formula, space group, system, theory, remark, substitution energy [eV]
Cu2ZnSnSe3Te, Cm, "indium-on-zinc substitution (In(Zn)), 1/4 substitution", r2SCAN, -, 0.65
tantalum disilicide, P3_212, "nickel-on-tantalum substitution (Ni(Ta)), 1/9 substitution", HSE06, -, 2.63
6R-tantalum disulphide, R3m, "nitrogen-on-sulfur substitution (N(S)) (site 1 of 4), 1/16 substitution", HSE06+D3(BJ), "doubtful: the cells may differ in a second way, such as a distortion that only some of them made, so their differences needn't come from the stated change", 0.85
RaPdO2, Cmcm, "Se substituting for O, 1 in 16", HSE06, -, 1.49
sodium hexachloromolybdate(III), P-31c, "chromium-on-molybdenum substitution (Cr(Mo)), 1/4 substitution", LDA, doubtful: it includes the strain energy of another functional's geometry, -1.09
Sr2CuZn7, C222, "Ni substituting for Zn (site 4 of 5), 1 in 21", r2SCAN+rVV10, doubtful: it includes the strain energy of another functional's geometry, 0.35
SnGe6, Imm2, "arsenic-on-germanium substitution (As(Ge)) (site 2 of 7), 1/24 substitution", HSE06, doubtful: it includes the strain energy of another functional's geometry, 0.65
Sc7Co2Se2, Imm2, "Bi substituting for Sc (next to 3 Se), 1 in 21", PBEsol, -, 0.74